[optB86b-vdW] TlLuF6 (Amm2): magnetic moment = 0.0 μ_B/atom
[DFT (PBE)] ScTaC2 (R-3m): magnetic moment = 0.0 μ_B/atom
[r2SCAN meta-GGA] Li2CdSiO4 (Pmn21): magnetic moment = 0.0 μ_B/atom
[r2SCAN+rVV10] CsAtF (I4/mmm): magnetic moment = 0.0 μ_B/atom
[r2SCAN+U] Ca5Mn4O10 (P-1) (remark: the magnetic order is undecided): magnetic moment = 0.1 μ_B/atom
[r2SCAN meta-GGA] CaNiSi (Pnma): magnetic moment = 0.0 μ_B/atom
[DFT (PBE)] Sr4Hf3O10 (I4/mmm): magnetic moment = 0.0 μ_B/atom
[r2SCAN+rVV10] PbBiTh4N4 (Cmme): magnetic moment = 0.0 μ_B/atom
[HSEsol] BaCaMgTe3 (Cmcm): magnetic moment = 0.0 μ_B/atom
[r2SCAN meta-GGA] Ni12Al (R-3): magnetic moment = 0.6 μ_B/atom
[r2SCAN meta-GGA] La2MgSb4 (P-4m2): magnetic moment = 0.0 μ_B/atom
[r2SCAN meta-GGA] ThMn2Ga2 (I4/mmm): magnetic moment = 0.0 μ_B/atom